According to rev-vdW-DF2, CHCHCHC* dissociation to CCHCHC* + H* on the IrAl(110) surface exposing both Al and Ir (remark: not checked against measurements) has a reaction energy (each species adsorbed separately) of -0.31 eV.
According to detailed balance with unit sticking on r2SCAN+rVV10//rev-vdW-DF2, the SiH3Br/W(110) adsorption system (remark: the same calculation in rev-vdW-DF2 missed its lab check on binding energies; some starts fell apart, so it may be short-lived) has a log10 of the desorption rate constant in s⁻¹ (200 °C) of -17.9, a log10 of the desorption rate constant in s⁻¹ (300 °C) of -11.8 and a log10 of the desorption rate constant in s⁻¹ (400 °C) of -7.7.
According to PBEsol ΔSCF on r2SCAN+rVV10 geometries, a surface O atom (bonded to 3 Zr, and to Hf of the adsorbate; 0.6 Å below the adsorbate-free surface's top heavy atom) beside reacted Hf(NEtMe)4 (turned into C12H33HfN4 (with H from the slab, on O and Zr)) on hydroxylated monoclinic ZrO2(-111) surface (4.5 bridging OH/nm²) (areal coverage of 0.75 per square nanometer) (remark: its lab check passed, but had no case like this; other products may be lower) has a core-level O 1s binding energy (from the vacuum level of the adsorbate-free surface, calibrated to one measured line) of 534.60 eV and a core-level O 1s binding-energy shift (relative to the substrate's own line) of -0.23 eV.
At the HISS level, vacant O site near the boundary between non-crystalline SiO2 and non-crystalline InGaZnO4 (interface 2, depth 2.2 Å into a-InGaZnO4, CN(Ga) = 1, CN(Zn) = 2) (remark: one site in one model; the glass itself may hold the carrier; the defect moves or rebonds away from this site; not converged with the cell's size; an unsure charge correction; a lower structure may be missing; the same calculation in HSE06 missed its lab check) shows a transition level above valence band of amorphous InGaZnO4 (+2/0) of 3.36 eV.
According to PBE0-D3(BJ)//ωB97X-D3(BJ), the gas-phase dissociative ionization e⁻ + SeH(NMe2) → Se(NMe2)⁺ + H + 2 e⁻ (remark: not checked against measurements) has a thermochemical threshold energy at 0 K of 10.41 eV.
According to HSE06//r2SCAN+rVV10, restructured a-SiO2 terminated by free OH after adsorption of 5.5 HF molecules per nm² (1.45 nm^2 surface supercell) (remark: a rebuilt layer, which a real surface needn't reach; one patch of a glass that a learned potential made) has a shift of the vacuum level from the unmodified surface (against the potential deep in the slab) of 0.19 eV.
According to r2SCAN+rVV10, the reaction Si-C + HBr → Si-Br + H-C of one molecule with one Si-C bond in a-SiCN:H with 39 at.% H (modeled as Si36N22C28H54) (bare network before the molecule enters, at one typical 1.87 Å bond between the target Si center with 1 N and 3 C ligands and a leaving C connected to 2 H and 2 Si at 105, 113 and 117 degrees to that bond) (remark: the glass is a bond-switching model) has a Bader charge of the attacked Si of 2.86 e and a Bader charge of the leaving C of -1.46 e.
According to HSE, an O vacancy (charge +1; the missing O was bonded to 1 Ga and 2 Zn; nearest metals Zn at 1.7 Å, Ga at 1.9 Å, Zn at 2.5 Å, Zn at 3.4 Å and Zn at 3.4 Å) in non-crystalline Ga-Zn oxide of metal composition Ga:Zn = 1:2 (remark: not checked against measurements; a learned potential made the glass) has an energy relative to the mean of the two neighbouring charge states (positive if this form is never stable) of 0.88 eV.
At the transition-state theory on rev-vdW-DF2//r2SCAN+rVV10 level, MoOCl4 adsorbed on a full inhibitor layer of acetic acid (bound by AcOH + OH* → C2H3O2* + H2O; 5.4 per nm²) on amorphous Al2O3 with 7.2 OH per 100 Å² of surface (A = 1.11 nm², P = 10 Pa) (remark: not checked against measurements; one patch of a glass that a learned potential made; the reference layer relaxed to a lower form; the slab has a lower form; with estimated vibrations) shows a log10 of the equilibrium fractional coverage by the intact molecule, ignoring reactions (400 °C) of -8.6.
According to transition-state theory on rev-vdW-DF2//r2SCAN+rVV10, the reaction HfCl4 → HfCl3* + Cl* at a full inhibitor layer of aniline (bound by aniline → C6H6N* + ½ H2; 4.5 per nm²) on pristine TiN(100) (A = 1.78 nm², P = 10 Pa) (remark: not checked against measurements; from a constrained structure, not a true saddle; other bonds change too; the inhibitors move aside, over an unknown barrier; with estimated vibrations) has a log10 of the reverse rate constant in s⁻¹ (250 °C) of -7.8.
According to RPBE ΔSCF on r2SCAN+rVV10 geometries, a Cl atom (bonded to 2 Ni and Al of the surface) of reacted ClF3 (split into Cl (on Al and Ni) and 3 × F (on Al)) on pristine NiAl(110) (areal coverage of 1.08 per square nanometer) (remark: not checked against measurements; other products may be lower) has a core-level Cl 2p3/2 binding-energy shift (relative to Cl bonded to 3 F in gaseous ClF3, after adding the adsorbate-free surface's work function) of -8.86 eV.
According to r2SCAN+rVV10, a free-standing (001) nanosheet of β-Ga2O3 (C2/m) containing 6 layers of cations (indexed using lattice parameters 12.2, 3.0 and 5.8 Å, 2×1 simulation cell, 4 H2O per 37 Å² added to each of the two surfaces) (remark: not checked against measurements) has a change from the bulk in the spacing between cation layers 1 and 2 (counted from the surface, mean of both faces) of 0.2 %, a change from the bulk in the spacing between cation layers 2 and 3 (counted from the surface, mean of both faces) of 0.0 % and a change from the bulk in the spacing between cation layers 3 and 4 (counted from the surface, mean of both faces) of -0.1 %.
At the GGA-PBEsol level, La-substituted wurtzite Al0.67Sc0.33N (16.7% cation-site substitution) ((0001) epitaxial film, +1% biaxial strain, alloy modeled by one Al24Sc16La8N48 SQS, polarization reversal of 48 formula units along the lowest path found without constraints) (remark: not checked against measurements) shows a switching barrier of 28.3 meV per formula unit.
According to r2SCAN+rVV10 on rescaled rev-vdW-DF2 geometries, a single Ti_Si defect 1.5 Å beneath the Si-terminated IrSi(011) surface (crystal axes b, a, c in order of increasing length) (remark: the same calculation in rev-vdW-DF2 missed its lab check on pure metals; a whole plane shifted sideways, so it may depend on the slab's size) has a substitution energy (Ti taken from solid Ti, Si returned to solid Si) of 0.38 eV.
At the CCSD(T)//ωB97X-D3(BJ) level, the gas-phase ion-pair formation e⁻ + AlPhCl → AlPh⁺ + Cl⁻ + e⁻ (remark: not checked against measurements) shows a thermochemical threshold energy at 0 K of 7.72 eV.
At the optB88-vdW//r2SCAN+rVV10 level, the reaction N-H* + SiMe3(NMe2) → N-SiMe3* + HNMe2 (SiMe3(NMe2) = (dimethylamino)trimethylsilane) on a-Si3N4 (F: 4.3 nm⁻², NH: 4.3 nm⁻²) (simulation cell cross-section 1.16 nm²) (remark: r2SCAN+rVV10 missed its lab check on barriers; its edge-sharing tetrahedra may be unusually reactive; one patch of a glass that a learned potential made; the slab has a lower form) shows an activation barrier (from the adsorbed state) of 1.13 eV and a transition-state energy (relative to the separated reactants) of 0.22 eV.
At the HSE06 on r2SCAN+rVV10 geometries level, polar orthorhombic (Pca21) HfO2 with Sr on 3.12% of the cation sites and compensating vacancies on 1.56% of the O sites (clamped to the polar phase's (001) plane at -2% biaxial strain, in its own lowest orientation, one quasi-random Hf31SrO63 cell) (remark: not checked against measurements) shows a highest filled level relative to the polar Pca21 film's (aligned at the anions) of -0.04 eV and a lowest empty level relative to the polar Pca21 film's (aligned at the anions) of -0.07 eV.
At the scalar-relativistic r2SCAN level, the phosphorus–rhenium neutral-atom pair in isolation (unrestricted formalism, lowest electronic state obtained) shows an expectation value of S² (0.6 Å apart) of 0.00, an expectation value of S² (0.7 Å apart) of 2.01, an expectation value of S² (0.8 Å apart) of 2.01, an expectation value of S² (0.9 Å apart) of 0.00, an expectation value of S² (1 Å apart) of 0.00 and an expectation value of S² (1.1 Å apart) of 0.00.
At the HSE06 on r2SCAN geometries level, an O atom (bonded to 2 In and 1 Ga at 1.78 to 2.12 Å) in amorphous phase of In-Ga-Zn-O with 3:1:1 cation stoichiometry (sample 4, generated by quenching, no defect introduced) (remark: such values missed their lab check; a learned potential made the glass) shows a quadrupole coupling C_Q of ¹⁷O of 5.67 MHz.
At the r²SCAN level, a complex of a substitutional germanium impurity at the gallium site and a substitutional oxygen impurity at the nitrogen site (Ge_Ga–O_N) in GaN (charge 0, atom: Ga with 1 O at 1.89 Å and 3 N at 1.94 to 1.95 Å, 1.9 Å from the defect) shows a Bader charge of Ga (ground state) of 1.66 e and a change in the Bader charge of Ga (from the perfect crystal) of 0.05 e.
At the rev-vdW-DF2 level, the splitting of adsorbed Ta(NH)Br2 into adsorbed TaNBr2 and one hydrogen adatom on the nitrogen-terminated (10-11) plane of epsilon-phase TaN (remark: this method puts whole depositions too far uphill) shows a reaction energy (each species adsorbed separately) of -0.69 eV.
According to ωB97M-V//ωB97X-D3(BJ), the gas-phase dissociative ionization e⁻ + TaCl5(C2H4) → TaCl4(C2H4) + Cl⁺ + 2 e⁻ (remark: not checked against measurements) has a thermochemical threshold energy at 0 K of 16.38 eV.
At the r²SCAN level, a substitutional cobalt impurity at the aluminum site (Co_Al) in monoclinic CuAl in C2/m (Al site, Wyckoff position 2d, β = 125°) (remark: not checked against measurements; it's magnetic in only some functionals) shows a formation energy relative to that of Co's most stable site (extreme Cu-rich limit, where a native defect costs no energy) of 0.99 eV, a formation energy relative to that of Co's most stable site (extreme Al-rich limit, where a native defect costs no energy) of 1.89 eV and a formation energy relative to that of Co's most stable site (chemical potentials midway between their two extremes) of 1.44 eV.
According to transition-state theory on r2SCAN+rVV10, the reaction Ge2H6 → GeH2(GeH3)* + H* on (2×1)-reconstructed Si0.5Ge0.5(100) with each dimer atom capped by one Cl (A = 1.22 nm², P = 10 Pa) (remark: this method missed its lab check on sticking probabilities; a lower, reacted state exists; one random arrangement of the alloy; with estimated vibrations) has a log10 of the prefactor of the reaction from the adsorbed state in s⁻¹ (250 °C) of 11.6 and a log10 of the rate constant of the reaction from the adsorbed state in s⁻¹ (250 °C) of -4.2.
At the ωB97M-V//ωB97X-D3(BJ) level, the gas-phase dissociation AlH(NH3) → Al(NH3) + H (remark: not checked against measurements; a structure keeps a stray imaginary mode) shows a bond dissociation energy at 0 K of 3.15 eV.
According to PW6B95-D3(BJ)//ωB97X-D3(BJ), the gas-phase reaction Ru(chd)(CO)2 + SiH3OH → RuH(OSiH3)(chd)(CO)2 (second reactant: a molecular model of a lone silanol, in its smallest model; surface modeled: silica; chd: 1,3-cyclohexadiene) (remark: not checked against measurements) has an activation enthalpy at 298 K (from separated reactants, singlet path) of 83.9 kJ/mol.
At the r2SCAN+rVV10 level, polar orthorhombic (Pca21) Hf0.5Zr0.5O2 with Mg on 3.12% of the cation sites and compensating vacancies on 1.56% of the O sites (clamped to the polar phase's (111) plane at -2% biaxial strain, in its own lowest orientation, one quasi-random Zr16Hf15MgO63 cell) shows an effective coordination number of O of 3.4 and a mean bond length of O of 2.121 Å.
According to r²SCAN, a Zn atom (with a share of the trapped electrons; neighbours O at 2.03, 2.05 and 2.09 Å; nearest metal In at 2.57 Å; 2.01 Å from the defect) at an O vacancy holding one H (charge -1; as H on metal; the missing O was bonded to 3 In and 1 Zn; nearest metals In at 1.7 Å, Zn at 2.0 Å, In at 2.5 Å, In at 2.7 Å and In at 2.8 Å) in amorphous InGaZnO4 of low density (5.53 g/cm³) (remark: a learned potential made the glass; it may ionize in a larger cell; metals trap two of the electrons, and in HSE06 such forms are almost never as stable as charge +1) has a gain of s electrons in the atom's sphere (relative to the same atom without the defect) of 0.08.
At the r²SCAN level, a Zn atom (bonded to 4 O; 3.72 Å from the defect) at an O vacancy (charge 0; the missing O was bonded to 2 In and 2 Zn; nearest metals Zn at 1.6 Å, Zn at 1.8 Å, In at 1.9 Å, In at 2.8 Å and Zn at 2.9 Å) in non-crystalline In-Zn oxide of metal composition In:Zn = 1:3 (remark: not checked against measurements; a learned potential made the glass; with the core hole its sign may differ) shows an initial-state Zn 1s binding-energy shift (relative to its element's mean in the defect-free film) of 0.35 eV and an initial-state Zn 1s binding-energy shift (relative to the same atom without the defect) of 0.04 eV.
According to HISS, a Si dangling bond backed by two Si and one Ge near the interface of the HfO2/SiO2 stack on Si0.5Ge0.5(001) strained to Si (0.6 Å into the Si0.5Ge0.5 from interface 4, the lower (001) face of Si0.5Ge0.5 against SiO2, total charge 0, reaction: Si• + H2 → Si-H + H) (remark: one path at one site in one model; the released atom ends up bonded, not free; more than one step, with one saddle converged; the products have a lower arrangement; the same calculation in HSE06 missed its lab check) has a reverse barrier of 0.77 eV.
According to r²SCAN, F interstitial at the (111) coherent twin boundary in cubic Cu in Fm-3m has a Bader charge of F (on the lowest site in the fault) of -0.80 e, a distance from F to its nearest atom (on the lowest site in the fault) of 2.026 Å, a Bader charge of F (far from the fault) of -0.76 e, a distance from F to its nearest atom (far from the fault) of 1.918 Å and a relaxation volume (far from the fault) of 16.3 Å³.
According to PBE0-D3(BJ)/SMD//B3LYP-D4 with no outer waters, the aqueous conversion of [CoCl(OH)(H2O)4]⁺ (octahedral, singlet) to [CoCl(OH)(H2O)4]⁺ (octahedral, quintet) (remark: not checked against measurements; a closed shell was kept, though an open one is lower; a species may have a lower form) has a standard Gibbs energy change at 25 °C of -28.4 kJ/mol.